{"compound": "Cd2SeS", "space_group": "P-4m2", "system": "In on Cd's site", "method": "HSE06", "charge-state transition level (+/0) referenced to the VBM [eV]": 1.74, "donor ionization energy (+/0) [eV]": 0.02}
{"compound": "Sr3Fe2O7", "space_group": "I4/mmm", "system": "(103) surface, ending in O over half a plane of Sr and FeO", "method": "r²SCAN", "E_surf [J m⁻²]": 1.40}